Computed values

| Crystal | Symmetry | Case | Theory | Remark | Result |
|---|---|---|---|---|---|
| HOF | P212121, No. 19 | pressurized to 4 GPa | HSE06+D3 | - | computed smallest valence-to-conduction band gap at the same k-point 6.443 eV |
| La4CSeS2 | P2/m, No. 10 | - | DFT (r2SCAN) | - | V/N 25.4 Å³/atom |
| MgZn2In2O6 | R3m, No. 160 | +2% biaxial strain in (11-20), no Poisson relaxation | HISS | - | computed smallest valence-to-conduction band gap at the same k-point 3.412 eV |
| BaPdZn2Si | I4mm, No. 107 | shear strain of +4.5% between the [110] and [001] directions | SevenNet-l3i5 (machine-learned potential) | - | strain energy per atom 3.907 meV atom⁻¹; shearing stress (τ) 1.299 GPa |
| Cd2SrS3 | Immm | - | hybrid DFT (HSE06) | - | V/N 22.6 Å³/atom |
| wurtzite beryllium telluride | - | - | DFT (r2SCAN) | - | second-order elastic constant C44 35.07 GPa; max. Γ phonon freq. (computed cell) 502.1 1/cm; polycrystalline Poisson's ratio ν (Hill average) 0.213; isotropic aggregate VP 4.813 km s⁻¹; polycrystalline shear wave velocity 2.907 km s⁻¹; Debye temperature ΘD from the average sound velocity 337.9 K |
| Cu2ZnSiSe2Te2 | Fmm2, No. 42 | -2% uniaxial deformation along [001] | DFT (r2SCAN) | - | V/N 23.7 Å³/atom |
| B2NP | P-4m2 | +1.6% biaxial strain in the (001) plane | DFT-PBEsol | doubtful: the gap is so narrow that the bands may be inverted | reciprocal of the direction-averaged inverse hole effective mass 0.266 mₑ |